DFT results

Ti6C2O2N [C2/m, no. 12] | r2SCAN | worst-axis ρ0λ 23.5 ×10⁻¹⁶ Ω m²
ScZr3 [Pmmn] | r2SCAN | density of states at the Fermi level 0.71 per eV per atom